Computed values

RPBE ΔSCF on r²SCAN+rVV10 geometries gives a surface Ni atom (bonded to 3 Si, and to Si of the adsorbate; 0.1 Å below the adsorbate-free surface's top heavy atom) beside intact adsorbed SiH2 on bare, unpassivated NiSi(010) (space group No. 62, Pnma setting, b shortest) (coverage 0.89 per nm²) (remark: its lab check passed, but had no case like this; the thin slab distorts; the surface is metastable, as it has a lower form; at best metastable, as a reacted form is lower; a bond of the surface opens) a Ni 2p3/2 core-level shift with respect to the substrate line of -0.66 eV.